1. Ge2InTaO6 (P4/mmm): PBE (remark: doubtful) hole eff. mass (directional harmonic avg.) 1.812 m₀
2. zircon-type ScPO4 (I41/amd), -1.5% uniaxial strain along [110]: r2SCAN hole eff. mass (directional harmonic avg.) 2.401 m₀